Computed values

Task: estimate the r2SCAN+rVV10 result for a freestanding (011)-oriented HfO₂ thin film 8 cation layers thick, cut from the ferroelectric orthorhombic Pca2_1 phase (polar axis along c, 3 HCl adsorbed on each surface per 37 Å² cell) (remark: not checked against measurements; the bare film is only metastable; it may have no barrier to the lower form; some molecules are loosely bound and turn easily; sensitive to the arrangement of H; only metastable).
Answer: change in ionisation energy from the bare film (from the bulk band edge, mean of both faces) 1.71 eV

Task: estimate the r2SCAN+rVV10 result for a free-standing (100) slab of antipolar orthorhombic (Pbca) Hf₀.₅Zr₀.₅O₂ with 6 cation layers (Miller indices referred to a 10.0 × 5.2 × 5.1 Å cell, alternating Hf and Zr planes, 1 NH₃ adsorbed per 27 Å² cell on each surface) (remark: not checked against measurements; the bare film is only metastable; sensitive to the arrangement of H).
Answer: change in ionisation energy from the bare film (from the bulk band edge, mean of both faces) -2.06 eV